Computed values

Formula & Symmetry & Case & Theory & Remark & Result \\
\hline
CV2 & - & slab cut parallel to the (110) plane, about 7 Å thick, with Cr for the outermost V & DFT-r2SCAN & doubtful & work function φ 3.68 eV \\
Hf4SnGe & P4/mcc & - & DFT-PBEsol & - & V/N 20.2 Å^3/atom \\
Cu2ZnGaTe4 & I-42m & indium substituting for zinc, 1 in 4 & DFT-PBEsol & - & near-Fermi-level density of states (DOS, window half-width ≈ 0.4 eV) 0.369 states/eV per atom \\
hafnium pyrovanadate & Pa-3 & cadmium substituting for vanadium, 1 in 8 & DFT-PBEsol & - & average distance from the impurity site to the 4 nearest atoms 2.084 Å; relative change in volume per atom 1.970 % \\